DFT results

| Compound | Symmetry | System | Method | Result | measured |
|---|---|---|---|---|---|
| SiGe | Ama2 | -1.6% strain applied along the [100] axis | GFN1-xTB (tight binding) | frequency of the lowest Γ-point optical mode (negative values denote imaginary frequencies) 58.41 cm⁻¹ | - |
| Al3In intermetallic | Pm-3m | +1.5% equibiaxial strain in (111), other strain components zero | MACE-MPA-0 (machine-learned potential) | frequency of the lowest Γ-point optical mode (negative values denote imaginary frequencies) 86.93 cm⁻¹ | - |
| PbSi5Ge6 | P3m1 | -2% strain applied along the [0001] axis | RPBE | density of states within about 0.4 eV of the Fermi energy 0.095 states/eV per atom; strain-induced change in total energy 2.584 meV atom⁻¹; uniaxial stress (tension positive) -1.854 GPa | - |
| rock-salt niobium(IV) carbide | - | - | PET-MAD-S 1.6 (machine-learned potential) | bulk modulus B 213 GPa | bulk modulus 300 GPa (ultrasonic) |
| zinc-blende indium monoantimonide | - | - | PBE0 | calculated min. direct gap 0.842 eV | band gap 0.18 eV (sphalerite, at Γ) |
| cubic rubidium tribromoplumbate | Pm-3m | - | r²SCAN | harmonic average of the effective mass of holes over crystal directions 0.171 m0 | - |
| magnesium zinc selenide (MgZnSe2) | R3m | - | LDA | ΔEf -0.93 eV/atom | - |
| In4TeSeS2 | P3m1 | - | MACE-MPA-0+D3(BJ) (machine-learned potential) | bulk modulus B 24 GPa | - |